DFT results

PBE gives orthorhombic HfNbC2 [Fmmm] a calculated bandgap energy of 0.0 eV.
PW91 predicts that Ba2ZnWO6 [Fm-3m] has a calculated bandgap energy of 3.0 eV.
GW (G0W0@PBEsol) predicts that zinc-blende GaP [F-43m] has a calculated bandgap energy of 2.1 eV. In the lab, it shows a band gap of 2.27 eV (zincblende, 300 K, indirect).
HSE06@PBE predicts that orthorhombic Ga3AlAs4 [Pmm2] (+1% [100] uniaxial strain) has a calculated bandgap energy of 1.5 eV. As measured, Ga0.75Al0.25As (alloy, F-43m) has a band gap of 1.81 eV (film, 300 K, direct, reflectivity).
LDA predicts that tetragonal PbCaTi2O6 [P4/mmm] (under 3 GPa) has a calculated bandgap energy of 1.8 eV.
PBE+D3 gives rhombohedral AlBP2 [R3m] a calculated bandgap energy of 0.6 eV.
PBE predicts that hexagonal ZrN (zirconium mononitride) [P-6m2] has a calculated bandgap energy of 0.0 eV. In experiments on ZrN (NaCl type, Fm-3m), the band gap is 0 eV (a metal, no gap).
HSE06@PBE gives wurtzite ZnO [P63mc] (-2% uniaxial strain along [1-100]) a calculated bandgap energy of 2.6 eV. In the lab, unstrained ZnO (P63mc) shows a band gap of 3.2 eV (bulk).